Computed values

At the PBEsol level, CsKNa$_2$Te$_2$ in P$\bar{3}$m1 shows an elastic-constant Debye temperature T$_D$ of 171.0 K.
According to GLLB-SC, MgPb2I6 in C2/m (+3% uniaxial strain along [010], other dimensions held) has a calculated smallest direct gap of 4.250 eV.